Simulation summary

Q: What does RPBE give for H diffusion along the coincidence interface of Mo(001) with TiN(001) (matched at 8:9 surface cells, rotated by 45°, TiN strained by -0.7% and -0.7%) (remark: the same calculation in r2SCAN missed its lab check; an idealized interface)?
A: The E(substitutional H) − E(most stable H state there) is 0.27 eV and the relative stability of the H interstitial (energy above the lowest-energy H state there) is 0.00 eV.